First-principles data

Task: estimate the optB88-vdW on rev-vdW-DF2 geometries result for an ordered monolayer of the amine C4H11N (R-NH2 → RNH2*, R = butyl) on clean (-111) surface of monoclinic HfO2 (4.58 molecules per nm², 2 per cell) (remark: this kind of calculation missed its lab check; such changes were mostly too negative).
Answer: work function change upon coating (vacuum level shift, no band bending) -2.67 eV

Q: What does r2SCAN+rVV10 on rev-vdW-DF2 geometries give for an ordered monolayer of the alkyne C10H18 (R-C≡CH → RCC* + ½ H2, R = octyl) on bare Co(0001) (5.44 molecules per nm², 2 per cell) (remark: this kind of calculation missed its lab check; such changes were mostly too negative)?
A: The ΔΦ is -1.50 eV.

Task: estimate the rev-vdW-DF2 result for an ordered monolayer of the phosphonic acid C8H19O3P (R-PO(OH)2 → RPO3* + H2, R = octyl) on unmodified copper (111) (5.21 molecules per nm², 2 per cell) (remark: this kind of calculation missed its lab check; such changes were mostly too negative; includes a rearrangement of the surface).
Answer: ΔΦ -0.56 eV

Task: estimate the BEEF-vdW on rev-vdW-DF2 geometries result for an ordered monolayer of the thiol C2H6S (R-SH → RS* + ½ H2, R = ethyl) on unmodified molybdenum (110) (4.77 molecules per nm², 1 per cell) (remark: this kind of calculation missed its lab check; such changes were mostly too negative).
Answer: ΔΦ -1.89 eV

Task: estimate the r2SCAN+rVV10 on rev-vdW-DF2 geometries result for an ordered monolayer of the amine C4H11N (R-NH2 → RNH2*, R = butyl) on unmodified ruthenium (0001) (5.29 molecules per nm², 1 per cell) (remark: this kind of calculation missed its lab check; such changes were mostly too negative).
Answer: ΔΦ -3.25 eV

Q: What does BEEF-vdW on rev-vdW-DF2 geometries give for an ordered monolayer of the carboxylic acid C11H5F17O2 (R-COOH → RCOO* + H*, R = 1H,1H,2H,2H-perfluorodecyl, H* on a surface anion) on clean Cu2O(111) surface (1.61 molecules per nm², 1 per cell) (remark: this kind of calculation missed its lab check; such changes were mostly too negative; a non-stoichiometric surface may be more stable; protons moved, so the layer isn't quite the equation's product; includes a rearrangement of the surface; the reference surface relaxed to a lower form)?
A: The work function change upon coating (vacuum level shift, no band bending) is -0.24 eV.

Task: estimate the rev-vdW-DF2 result for an ordered monolayer of the alcohol C4H10O (R-OH → RO* + ½ H2, R = butyl) on unmodified tungsten (110) (4.72 molecules per nm², 1 per cell) (remark: this kind of calculation missed its lab check; such changes were mostly too negative).
Answer: ΔΦ -2.47 eV

Q: What does r2SCAN+rVV10 on rev-vdW-DF2 geometries give for an ordered monolayer of the alcohol C18H38O (R-OH → RO* + H*, R = octadecyl, H* on a surface anion) on bare anatase TiO2(101) (3.45 molecules per nm², 2 per cell) (remark: this kind of calculation missed its lab check; such changes were mostly too negative; protons moved, so the layer isn't quite the equation's product)?
A: The work function change upon coating (vacuum level shift, no band bending) is -1.74 eV.

Task: estimate the rev-vdW-DF2 result for an ordered monolayer of the thiol C10H5F17S (R-SH → RS* + ½ H2, R = 1H,1H,2H,2H-perfluorodecyl) on unmodified silver (111) (3.47 molecules per nm², 1 per cell) (remark: this kind of calculation missed its lab check; without the metal adatoms that real thiolates bind; such changes were mostly too negative).
Answer: ΔΦ 1.02 eV

Q: What does r2SCAN+rVV10 on rev-vdW-DF2 geometries give for an ordered monolayer of the phosphonic acid C6H7O3P (R-PO(OH)2 → RPO3H* + ½ H2, R = phenyl) on unmodified tantalum (110) (5.21 molecules per nm², 2 per cell) (remark: this kind of calculation missed its lab check; such changes were mostly too negative; a proton has passed between the heads, so the equation gives their average form)?
A: The ΔΦ is -3.11 eV.

Q: What does r2SCAN+rVV10 on rev-vdW-DF2 geometries give for an ordered monolayer of the amine C4H11N (R-NH2 → RNH2*, R = butyl) on clean (-111) surface of monoclinic ZrO2 (4.51 molecules per nm², 2 per cell) (remark: this kind of calculation missed its lab check; such changes were mostly too negative)?
A: The work function change upon coating (vacuum level shift, no band bending) is -2.51 eV.

Q: What does BEEF-vdW on rev-vdW-DF2 geometries give for an ordered monolayer of the silanetriol C8H20O3Si (O-H* + R-Si(OH)3 → O-Si(OH)2R* + H2O, R = octyl) on (0001) face of α-quartz (SiO2) carrying 9.7 geminal silanol groups per square nanometre (3.25 molecules per nm², 2 per cell) (remark: this kind of calculation missed its lab check; such changes were mostly too negative; the silanes aren't cross-linked)?
A: The work function change upon coating (vacuum level shift, no band bending) is -0.39 eV.